Calculations on Hf4AuZnN2 in P-6m2 with PET-MAD-S 1.6 (machine-learned potential) yield an elastic stiffness constant C44 of 75.35 GPa, a Poisson's ratio from the Hill-averaged bulk and shear moduli of 0.268, an isotropic aggregate V_P of 4.381 km/s, a polycrystalline transverse sound velocity of 2.466 km/s and a Θ_D (elastic) of 326.9 K.
With DFT-r2SCAN, we obtain for TaNbRuCu in P2/m a lattice constant a of 4.608 angstrom, a lattice constant b of 2.997 angstrom, a c of 4.612 angstrom, a calculated density of 11.88 g cm⁻³, a mean NN distance of 2.748 angstrom and a ∠(a, c) of the conventional cell of 105.8 degrees.
Calculations on Al2Se5 in I4/m (+1% biaxial strain in the (001) plane) with DFT-PBEsol yield a lowest zone-center optical phonon frequency (negative if imaginary) of 98.91 1/cm, an average high-frequency dielectric constant of 9.935, a long-wavelength refractive index n_∞ averaged over polarisation directions of 3.152 and a Δn (n_e − n_o) of -0.775.
Calculations on ilmenite-type ZnSiO3 in R-3 with DFT-HSE06 (remark: without LO-TO splitting) yield a top zone-centre optical mode of 803 1/cm.